Within rVV10, MgHg4Se3Te2 [No. 160] is found to have a computed energy gap of 0.0 eV.